Calculated properties

| formula | symmetry | method | largest coupling of a longitudinal thickness vibration [%] | largest longitudinal piezoelectric strain coefficient [pC/N] | largest longitudinal piezoelectric stress coefficient [C/m²] | largest transverse coefficient e31,f of a clamped film [C/m²] | largest longitudinal piezoelectric voltage coefficient [mV m/N] | largest harvesting figure e31,f²/ε [GPa] |
|---|---|---|---|---|---|---|---|---|
| SiO$_2$ | I$\bar{4}$3m, #217 | r²SCAN | 1.0 | 2.8 | 0.11 | 0.10 | 100.8 | 0.4 |